First-principles data

Calculations on the gas-phase reaction In(mmp)3 → In(mmp)2 + mmp (mmp: 1-methoxy-2-methyl-2-propoxo) with PBE0-D3(BJ) yield a d_min(In-O) to the leaving ligand in the reactant of 2.019 Å, a longest In–O distance to the leaving group in the reactant of 2.504 Å, a cumulative Wiberg-Mayer bond order of the leaving ligand to the remaining fragment of 0.83, a Q_Bader(L), L = leaving ligand, reactant geometry of -0.65 e and an electronic dissociation energy to unrelaxed fragments of 363 kJ/mol.